Computed values

Calculations on the reaction SiH3Cl(g) → SiH2Cl* + H* (dissociative adsorption; SiH2Cl goes to the Ge atom and H to the Si atom) at the two atoms of one dimer (bare Si and bare Ge) on clean Si(001)-(2×1) (2.36 nm² cell) with transition-state theory on HSE06-D3(BJ)//r2SCAN+rVV10 (remark: r2SCAN+rVV10 missed its lab check on barriers) yield a log10 of the rate of crossing the barrier in s⁻¹ (from the gas at 1 Torr, per free site, 400 °C) of 3.4, a log10 of the rate of crossing the barrier in s⁻¹ (from the gas at 1 Torr, per free site, 600 °C) of 3.0, a log10 of the rate of crossing the barrier in s⁻¹ (from the gas at 1 Torr, per free site, 800 °C) of 2.9, a log10 of the rate of crossing the barrier in s⁻¹ (from the gas at 1 Torr, per free site, 1000 °C) of 2.8, a log10 of the rate constant of crossing the barrier in s⁻¹ (from the adsorbed state, 400 °C) of 10.0 and a log10 of the rate constant of crossing the barrier in s⁻¹ (from the adsorbed state, 600 °C) of 10.5.